First-principles data

Crystal & Space group & Case & Method & Remark & (0/−1) acceptor level above the valence band [eV] & Pressure coefficient of the (0/-1) transition level relative to the valence band maximum [meV/GPa] & Shift per unit pressure of the (0/-1) trap depth measured from the conduction band edge, EC − ET [meV/GPa] \\
\hline
monoclinic HfO2 & P21/c & La on Hf's site next to a vacancy of O, in its lowest form at each charge & r²SCAN & not checked against measurements & 3.88 & 13 & -8 \\